First-principles data

Q: What does binary-encounter-Bethe (BEB) theory on G0W0 levels//ωB97X-D3(BJ) give for gaseous MeN=CH2 (name: N-methylmethanimine) (remark: not checked against measurements)?
A: The electron energy at the peak of the ionisation cross section is 77 eV.

Q: What does LAK on r²SCAN geometries give for Sb-doped Zn₂SnO₄ (P₄₁₂₂), 12.5% Sb_Zn, 3.1×10²¹ cm⁻³ (periodic array of neutral dopants, site beside 4 O, at the undoped r2SCAN lattice, site symmetry 2, no spin-orbit coupling) (remark: not checked against measurements; its carriers are neither clearly free nor bound)?
A: The shift on doping of the fourth-lowest level into which the valence band edge splits is 0.031 eV and the spectral weight of the fourth-lowest level into which the valence band edge splits is 43 %.

Q: What does HISS give for Si on Ga's site with added H near the interface of Al2O3 on GaN(0001) (6.1 Å into the GaN from interface 1, the Ga face, (0001), of GaN against Al2O3) (remark: one site in one model; shallow levels aren't counted; the passivant doesn't stay bonded at the defect)?
A: The equilibrium trap charge state with the Fermi level at E_v of GaN is 2 e and the thermodynamically stable charge state at E_F = E_CBM in GaN is 0.00 e.

Task: estimate the r2SCAN meta-GGA result for an intact Si-O bond near the interface of amorphous SiO₂ on (2̄01) β-Ga₂O₃ (1.7 Å into the amorphous SiO2 from interface 1, total charge 0, reaction: Si-O + H2 → Si-H + H-O) (remark: one path at one site in one model; the bonds that change differ from those named; an end point may not be fully relaxed; more than one step, with one saddle converged; not checked against measurements).
Answer: relative energy of the transition state (zero: separated neutral site and H₂ gas molecule) 1.82 eV

Task: estimate the GGA-PBEsol result for randomly placed B atoms on Si sites in CoSi (space group P213) (3.1 per 100 lattice sites, or 6% of the Si sites, begun with parallel moments).
Answer: site-averaged absolute magnetic moment 0.00 Bohr magnetons and maximum magnitude of the on-site magnetic moment 0.24 Bohr magnetons

Q: What does r2SCAN meta-GGA give for an H atom (of a hydroxyl; nearest O at 1.037 and 1.50 Å; its O has Ga at 1.88 Å (which has 4 O), Zn at 1.98 Å (4 O)) at interstitial H (charge +1; as a hydroxyl; nearest metals Ga at 2.3 Å, Zn at 2.4 Å, Ga at 2.4 Å, Ga at 2.6 Å and Zn at 2.7 Å) in non-crystalline Ga-Zn oxide of metal composition Ga:Zn = 1:2 (remark: such values missed their lab check, which had only other elements; a learned potential made the glass)?
A: The C_Q(²H) is 0.121 MHz and the electric field gradient asymmetry parameter is 0.17.

Q: What does HSE06 hybrid DFT give for diffusion of the Y_B-Va_B complex in BN (boron nitride) (space group F4̄3m, No. 216) (path: the lowest for long-range travel, charge -3) (remark: not checked against measurements)?
A: The lowest principal value of the elastic dipole difference, saddle point minus orientation-averaged ground state (positive = expansive) is -24.7 eV, the intermediate principal value of the saddle-point elastic dipole tensor relative to the orientation-averaged ground state (positive = expansive) is 4.7 eV and the highest principal value of the activation elastic dipole tensor (saddle point minus orientation-averaged ground state, positive for expansion) is 26.2 eV.

Task: estimate the r2SCAN meta-GGA result for an In atom (bonded to 5 O; 2.46 Å from the defect) at interstitial H (charge -1; as H on metal; nearest metals In at 1.8 Å, In at 2.2 Å, In at 2.5 Å, Ga at 3.0 Å and Ga at 3.2 Å) in non-crystalline In-Ga oxide of metal composition In:Ga = 1:1 (remark: such values missed their lab check, which had only other elements; a learned potential made the glass; usually not the lowest form at this charge).
Answer: indium-115 quadrupolar coupling C_Q -251 MHz and electric field gradient asymmetry parameter 0.36